First-principles data

DFT-HSE06 predicts that L10 VRh (101) (slab thickness = 8.7 Å) has a theoretical band gap of 0.00 eV.
DFT-PBEsol gives Nb6NiCu (100) (space group I4/mmm, tetragonal) (slab thickness = 11.6 Å) a theoretical band gap of 0.00 eV.
DFT-r2SCAN predicts that the (110) surface of AuO (space group P21/c) (14.0 Å film) has a theoretical band gap of 0.00 eV.
HISS gives KLiS (100) (space group P4/nmm, tetragonal) (slab thickness = 8.5 Å) a theoretical band gap of 3.58 eV.
DFT-HSE06 gives CaWO4 (space group I41/amd) a theoretical band gap of 6.12 eV.
LAK predicts that HfZr5AlAs2 (space group Amm2, orthorhombic) has a theoretical band gap of 0.00 eV.
DFT-r2SCAN gives a (11-20) thin film of gadolinium(III) oxide (thickness ≈ 7 Å, Sc substituted for the outermost Gd) a theoretical band gap of 3.17 eV.
PBEsol+DMFT predicts that a freestanding sheet of CoTeI (space group P21/m, monoclinic) (layer number N = 1) has a theoretical band gap of 0.63 eV.
DFT-PBEsol gives Mg4Rh2Ag3 (0001) (space group P-3m1, trigonal) (slab thickness = 8.4 Å) a theoretical band gap of 0.00 eV.
HISS predicts that YZr2Ga (space group Cmcm, orthorhombic) has a theoretical band gap of 0.00 eV.
DFT-HSE06 gives Sn2Si5C (010) (space group Cm, monoclinic) (slab thickness = 3.9 Å) a theoretical band gap of 0.84 eV.
DFT (LDA) predicts that Sc4SbTeSe2 (space group P2/m, monoclinic) has a theoretical band gap of 0.00 eV.
vdW-DF2 gives YSc2Cu (space group Cmcm, orthorhombic) a theoretical band gap of 0.00 eV.
optPBE-vdW predicts that Ti4NiAg (space group P4/mmm, tetragonal) has a theoretical band gap of 0.00 eV.
DFT-HSE06 predicts that Au6Ag5In (001) (space group Immm, orthorhombic) (slab thickness = 18.2 Å) has a theoretical band gap of 0.00 eV.
HISS gives ordered Hf0.5Ti0.5MoN2 (010) (space group C2/m, monoclinic) (slab thickness = 7.2 Å) a theoretical band gap of 0.00 eV.
DFT-HSE06 predicts that the (010) surface of In4GaP4Sb (space group Imm2) (8.4 Å film) has a theoretical band gap of 1.17 eV.
HSE06+D3(BJ) predicts that Sc2SbAsS6 (space group Pm, monoclinic) has a theoretical band gap of 1.01 eV.
AM05 predicts that Mg2PtSn (11-20) (space group P63/mmc, hexagonal) (slab thickness = 11.5 Å) has a theoretical band gap of 0.00 eV.
DFT-HSE06 gives Mg2Sc2Cu (110) (space group I4/mmm, tetragonal) (slab thickness = 4.6 Å) a theoretical band gap of 0.00 eV.
DFT-r2SCAN predicts that HfPd2Cu (100) (space group I4/mmm, tetragonal) (slab thickness = 3.9 Å) has a theoretical band gap of 0.00 eV.
HSE12s+SOC predicts that LaTlSeTe (11-20) (space group R3m, rhombohedral) (slab thickness = 6.7 Å) has a theoretical band gap of 1.37 eV.
DFT-r2SCAN predicts that the (100) surface of AgIn (space group P21/m) (13.0 Å film) has a theoretical band gap of 0.00 eV.
HSE03 predicts that MgZr3Rh4 (11-20) (space group R-3m, rhombohedral) (slab thickness = 4.6 Å) has a theoretical band gap of 0.00 eV.
DFT-HSE06 gives ordered Mg0.5Cd0.5S (100) (space group P-4m2, tetragonal) (slab thickness = 14.2 Å) a theoretical band gap of 3.10 eV.
r2SCAN+SOC gives CuPtSb (110) (space group F-43m, cubic) (slab thickness = 8.6 Å) a theoretical band gap of 0.00 eV.
DFT-HSE06 predicts that RuPtNiAl3 (110) (space group P4mm, tetragonal) (slab thickness = 6.4 Å) has a theoretical band gap of 0.00 eV.
PBEsol+DMFT predicts that PbMn2Cl6 (space group P-31m) has a theoretical band gap of 4.37 eV.
DFT (LDA) predicts that AuAg3In (11-20) (space group R3m, rhombohedral) (slab thickness = 10.4 Å) has a theoretical band gap of 0.00 eV.
HSE06+D3 gives a sheet of WMoS3Se (space group Pmc21) (3 layers) a theoretical band gap of 1.40 eV.
DFT-HSE06 gives the (100) surface of PdAu2Zn6 (space group C2/m) (8.3 Å film) a theoretical band gap of 0.00 eV.
BEEF-vdW gives zirconium monogermanide (110) (space group Pnma, orthorhombic) (slab thickness = 6.8 Å) a theoretical band gap of 0.00 eV. When bulk ZrGe (Pnma) is measured, the band gap is 0 eV (metallic, no gap).